Calculated properties

amorphous HfO2 with 6.7 OH per nm², reaction O-H* + Hf(NMe2)4 → O-Hf(NMe2)3* + HNMe2 (Hf(NMe2)4 = tetrakis(dimethylamido)hafnium) at a full inhibitor layer of acetylacetone (enol) (bound by Hacac + OH* → C5H7O2* + H2O; 3.3 per nm²), 1.19 nm² cell, gas at 10 Pa / transition-state theory on optB88-vdW//r2SCAN+rVV10 (remark: not checked against measurements; a surface atom is drawn up, over an unknown barrier; from a constrained structure, not a true saddle; one patch of a glass that a learned potential made; the top may be a constrained point on the way into the layer; the true top may be higher; with estimated vibrations) / log10 of the first-order rate constant for reaction of the adsorbed species, in s⁻¹, at 250 °C -10.3
H-terminated Si(100)-(2×1), one H per surface dimer atom, reaction Si-H* + SiH3Cl → Si-SiH3* + HCl, supercell area 1.18 nm², p_gas = 10 Pa / transition-state theory on HSE06-D3(BJ)//r2SCAN+rVV10 (remark: r2SCAN+rVV10 missed its lab check on sticking probabilities; with estimated vibrations) / log10 of the first-order rate constant for reaction of the adsorbed species, in s⁻¹, at 250 °C -4.4
amorphous Al2O3 with 7.2 OH/nm², reaction O-H* + MoCl5 → O-MoCl4* + HCl at a full inhibitor layer of phenol (bound by phenol + OH* → C6H5O* + H2O; 3.6 per nm²), supercell area 1.11 nm², p_gas = 10 Pa / transition-state theory on optB88-vdW//r2SCAN+rVV10 (remark: not checked against measurements; from a constrained structure, not a true saddle; one patch of a glass that a learned potential made; the slab has a lower form; with estimated vibrations) / log10 of the first-order rate constant for reaction of the adsorbed species, in s⁻¹, at 400 °C -5.7
W (110), bare, reaction Mo(C6H6)2 → Mo(C6H6)* + C6H6* at a full inhibitor layer of acetylacetone (enol) (bound by Hacac → C5H7O2* + ½ H2; 2.7 per nm²), supercell area 1.48 nm², p_gas = 10 Pa / transition-state theory on optB88-vdW//r2SCAN+rVV10 (remark: not checked against measurements; a structure isn't fully relaxed; from a constrained structure, not a true saddle; the inhibitors move aside, over an unknown barrier; with estimated vibrations) / log10 of the first-order rate constant for reaction of the adsorbed species, in s⁻¹, at 250 °C -46.0
amorphous MoO3 with 4.1 OH per nm² (a model of molybdenum's native oxide), reaction O-H* + MoOF4 → O-MoF4(OH)*, 1.46 nm² cell, gas at 10 Pa / transition-state theory on ωB97M-V//r2SCAN+rVV10 (remark: r2SCAN+rVV10 missed its lab check on sticking probabilities; an upper limit; from a constrained structure, not a true saddle; one patch of a glass that a learned potential made; with estimated vibrations) / log10 of the first-order rate constant for reaction of the adsorbed species, in s⁻¹, at 250 °C -0.9
Ru (0001), bare, reaction [C6H5N]H* + HfCpCl3 → [C6H5N]Hf(C5H5)Cl2* + HCl (HfCpCl3 = trichloro(cyclopentadienyl)hafnium) at a full inhibitor layer of aniline (bound by aniline → C6H6N* + ½ H2; 1.9 per nm²), supercell area 1.57 nm², p_gas = 10 Pa / transition-state theory on rev-vdW-DF2//r2SCAN+rVV10 (remark: not checked against measurements; a higher saddle may lie on the way; from a constrained structure, not a true saddle; the true top may be higher; with estimated vibrations) / log10 of the first-order rate constant for reaction of the adsorbed species, in s⁻¹, at 250 °C -3.4
model native oxide of Cu: Cu2O(100), bridging OH coverage 5.6 per nm², reaction Mo(NMe2)4 → Mo(NMe2)3* + NMe2* (with further changes of bonds; Mo(NMe2)4 = tetrakis(dimethylamido)molybdenum), supercell area 1.43 nm², p_gas = 10 Pa / transition-state theory on HSE06-D3(BJ)//r2SCAN+rVV10 (remark: r2SCAN+rVV10 missed its lab check on sticking probabilities; a lower path may exist; its electronic state is in doubt; with estimated vibrations) / log10 of the first-order rate constant for reaction of the adsorbed species, in s⁻¹, at 250 °C 2.4
amorphous SiO2 with 4.1 OH/nm², reaction O-[C5H13O2Si]* + HfCl4 → O-HfCl3* + [C5H13O2Si]Cl at a full inhibitor layer of trimethoxy(propyl)silane (bound by Si(nPr)(OMe)3 + H* → SiC5H13O2* + CH4O; 2.8 per nm²), less one molecule per cell,, supercell area 1.45 nm², p_gas = 10 Pa / transition-state theory on ωB97M-V//r2SCAN+rVV10 (remark: not checked against measurements; an unconfirmed saddle; one patch of a glass that a learned potential made; the slab has a lower form; with estimated vibrations) / log10 of the first-order rate constant for reaction of the adsorbed species, in s⁻¹, at 250 °C -6.5
hydroxylated monoclinic ZrO2(-111), with 4.5 bridging OH per nm², reaction [C4H9S]* + HfCl4 → Cl* + [C4H9S]HfCl3 at a full inhibitor layer of butanethiol (bound by BuSH + OH* → C4H9S* + H2O; 3.0 per nm²), less one molecule per cell,, 1.33 nm² cell, gas at 10 Pa / transition-state theory on optB88-vdW//r2SCAN+rVV10 (remark: not checked against measurements; from a constrained structure, not a true saddle; the products lie above the transition state; the top may be a constrained point on the way into the layer; with estimated vibrations) / log10 of the first-order rate constant for reaction of the adsorbed species, in s⁻¹, at 250 °C -2.0
bare Cu(111), reaction Ru(tmm)(CO)3 → Ru(tmm)(CO)2* + CO* (Ru(tmm)(CO)3 = tricarbonyl(trimethylenemethane)ruthenium) at a full inhibitor layer of diethyl sulfide (bound by Et2S → C4H9S* + ½ H2; 2.7 per nm²), 1.48 nm² cell, gas at 10 Pa / transition-state theory on rev-vdW-DF2//r2SCAN+rVV10 (remark: not checked against measurements; the inhibitors move aside, over an unknown barrier; the top may be a constrained point on the way into the layer; with estimated vibrations) / log10 of the first-order rate constant for reaction of the adsorbed species, in s⁻¹, at 250 °C -0.2
amorphous Si3N4 with 4.3 NH2 and 4.3 NH per nm², reaction Ru(tmm)(CO)3 → Ru(tmm)(CO)2* + CO (Ru(tmm)(CO)3 = tricarbonyl(trimethylenemethane)ruthenium) at a full inhibitor layer of butylamine (bound by BuNH2 → C4H11N*; 1.7 per nm²), 1.16 nm² cell, gas at 10 Pa / transition-state theory on ωB97M-V//r2SCAN+rVV10 (remark: not checked against measurements; an unconfirmed saddle; its edge-sharing tetrahedra may be unusually reactive; one patch of a glass that a learned potential made; the reference layer relaxed to a lower form; the slab has a lower form; with estimated vibrations) / log10 of the first-order rate constant for reaction of the adsorbed species, in s⁻¹, at 250 °C -4.0
a-WO3 surface (4.1 OH nm⁻²) representing the native oxide of tungsten, reaction O-H* + MoO2(acac)2 → O-MoO(OH)(acac)2* (MoO2(acac)2 = bis(acetylacetonato)dioxomolybdenum), supercell area 1.46 nm², p_gas = 10 Pa / transition-state theory on HSE06-D3(BJ)//r2SCAN+rVV10 (remark: r2SCAN+rVV10 missed its lab check on sticking probabilities; a lower path may exist; one patch of a glass that a learned potential made; with estimated vibrations) / log10 of the first-order rate constant for reaction of the adsorbed species, in s⁻¹, at 250 °C 3.1
amorphous Ta2O5 with 4.7 OH/nm², reaction O-H* + Hf(NMe2)4 → O-Hf(NMe2)3* + HNMe2 (Hf(NMe2)4 = tetrakis(dimethylamido)hafnium) at a full inhibitor layer of (dimethylamino)trimethylsilane (bound by SiMe3(NMe2) + H* → SiC3H9* + C2H7N; 3.9 per nm²), supercell area 1.27 nm², p_gas = 10 Pa / transition-state theory on ωB97M-V//r2SCAN+rVV10 (remark: not checked against measurements; from a constrained structure, not a true saddle; one patch of a glass that a learned potential made; the slab has a lower form; with estimated vibrations) / log10 of the first-order rate constant for reaction of the adsorbed species, in s⁻¹, at 250 °C -42.2
amorphous TiO2 with 4.1 OH/nm², reaction O-H* + Hf(NMe2)4 → O-Hf(NMe2)3* + HNMe2 (Hf(NMe2)4 = tetrakis(dimethylamido)hafnium) at a full inhibitor layer of butylphosphonic acid (bound by BuPO3H2 + OH* → PC4H10O3* + H2O; 3.4 per nm²), less one molecule per cell,, supercell area 1.46 nm², p_gas = 10 Pa / transition-state theory on rev-vdW-DF2//r2SCAN+rVV10 (remark: not checked against measurements; an unconfirmed saddle; one patch of a glass that a learned potential made; the reference layer relaxed to a lower form; with estimated vibrations) / log10 of the first-order rate constant for reaction of the adsorbed species, in s⁻¹, at 250 °C 2.9
Co (0001), bare, reaction HfCl4 → HfCl4* (between the inhibitors) at a full inhibitor layer of (dimethylamino)trimethylsilane (bound by SiMe3(NMe2) → SiC5H14N* + ½ H2; 2.0 per nm²), supercell area 1.47 nm², p_gas = 10 Pa / transition-state theory on rev-vdW-DF2//r2SCAN+rVV10 (remark: not checked against measurements; from a constrained structure, not a true saddle; the inhibitors move aside, over an unknown barrier; the top may be a constrained point on the way into the layer; with estimated vibrations) / log10 of the first-order rate constant for reaction of the adsorbed species, in s⁻¹, at 250 °C 11.0
disordered RuO2 layer on Ru(0001), with 3.8 OH per nm² (a model of ruthenium's native oxide), reaction Ru(tmm)(CO)3 → Ru(tmm)(CO)2* + CO (Ru(tmm)(CO)3 = tricarbonyl(trimethylenemethane)ruthenium) at a full inhibitor layer of butanethiol (bound by BuSH + OH* → C4H9S* + H2O; 3.8 per nm²), 1.57 nm² cell, gas at 10 Pa / transition-state theory on rev-vdW-DF2//r2SCAN+rVV10 (remark: not checked against measurements; a higher saddle may lie on the way; from a constrained structure, not a true saddle; its electronic state is in doubt; one patch of a glass that a learned potential made; other bonds change too; the true top may be higher; with estimated vibrations) / log10 of the first-order rate constant for reaction of the adsorbed species, in s⁻¹, at 250 °C -17.8
amorphous InGaZnO4 with 6.9 OH/nm², reaction HfCl4 → HfCl4* (between the inhibitors) at a full inhibitor layer of (dimethylamino)trimethylsilane (bound by SiMe3(NMe2) + H* → SiC3H9* + C2H7N; 3.4 per nm²), less one molecule per cell,, supercell area 1.16 nm², p_gas = 10 Pa / transition-state theory on ωB97M-V//r2SCAN+rVV10 (remark: not checked against measurements; from a constrained structure, not a true saddle; one patch of a glass that a learned potential made; the slab has a lower form; the top may be a constrained point on the way into the layer; with estimated vibrations) / log10 of the first-order rate constant for reaction of the adsorbed species, in s⁻¹, at 250 °C 9.7
clean TiN(100) surface, reaction Ru(dmbd)(CO)3 → Ru(dmbd)(CO)2* + CO* (Ru(dmbd)(CO)3 = tricarbonyl(2,3-dimethylbutadiene)ruthenium) at a full inhibitor layer of butanethiol (bound by BuSH → C4H9S* + ½ H2; 5.6 per nm²), supercell area 1.78 nm², p_gas = 10 Pa / transition-state theory on optB88-vdW//r2SCAN+rVV10 (remark: not checked against measurements; from a constrained structure, not a true saddle; its electronic state is in doubt; the inhibitors move aside, over an unknown barrier; the reference layer relaxed to a lower form; with estimated vibrations) / log10 of the first-order rate constant for reaction of the adsorbed species, in s⁻¹, at 250 °C -47.7
bare C54-TiSi2(001) slab, reaction Ru(tmm)(CO)3 → Ru(tmm)(CO)2* + CO* (with further changes of bonds; Ru(tmm)(CO)3 = tricarbonyl(trimethylenemethane)ruthenium), supercell area 1.57 nm², p_gas = 10 Pa / transition-state theory on rev-vdW-DF2//r2SCAN+rVV10 (remark: this method missed its lab check on sticking probabilities; a higher saddle may lie on the way; other bonds change too; the slab has a lower form; with estimated vibrations) / log10 of the first-order rate constant for reaction of the adsorbed species, in s⁻¹, at 250 °C 9.3
Mo (110), bare, reaction MoCl5 → MoCl4* + Cl* at a full inhibitor layer of trimethoxy(propyl)silane (bound by Si(nPr)(OMe)3 → SiC5H13O2* + CH2O* + ½ H2; 2.0 per nm²), less one molecule per cell,, supercell area 1.54 nm², p_gas = 10 Pa / transition-state theory on optB88-vdW//r2SCAN+rVV10 (remark: not checked against measurements; its electronic state is in doubt; with estimated vibrations) / log10 of the first-order rate constant for reaction of the adsorbed species, in s⁻¹, at 400 °C 10.2